amorphous SiO₂ with a surface OH density of 4.1 nm⁻², band of the antisymmetric Si-O stretch of O bonded to two Si (one mode per cell) at the reacting site after the step O-SiHCl2* + H2O → O-SiHCl(OH)* + HCl (earlier: SiHCl3 binds at O-H and loses Cl as HCl), lateral cell size 1.5 nm² / r2SCAN+rVV10 (remark: one small patch, and a learned potential made the glass; the product may have lower forms) / average length of the bonds undergoing the stretching vibration: 1.619 angstrom / Cartesian force constant of the bonded pair projected onto the bond axis: 26.5 eV/Å² / relative contribution of the named vibration to the band: 76 %
Si(100)-(2×1), with one H on each dimer atom, band of the symmetric C-H stretch of CH3 bonded to C (3 modes per cell) at the reacting site after the step Si-H* + Hf(NEtMe)4 → Si-Hf(NEtMe)3* + HNEtMe, 1.2 nm² cell / r2SCAN+rVV10 (remark: the product may have lower forms) / average length of the bonds undergoing the stretching vibration: 1.094 angstrom / Cartesian force constant of the bonded pair projected onto the bond axis: 29.6 eV/Å²